DFT results

We ran HSE06-D3(BJ)//r²SCAN+rVV10 on the reaction O-WF5* + glycol → O-WF4(OCH2CH2OH)* + HF (co-reactant's ligand exchange; following O-H* + WF6 → O-WF5* + HF; the grafted W is bonded to one O of the surface) on α-cristobalite SiO₂(101) surface with 4.9 single silanol groups/nm² (1.63 nm² surface cell) (remark: not checked against measurements) and found that its adsorption energy prior to reaction (negative values indicate binding) is -1.09 eV, its reaction energy after byproduct desorption, relative to the separated reactants is -0.54 eV, its overall reaction energy at the most favourable site found (isolated reactants → isolated products) is -0.65 eV, its reaction energy from isolated reactants to adsorbed products (before desorption) is -1.05 eV and its gaseous product desorption energy is 0.51 eV.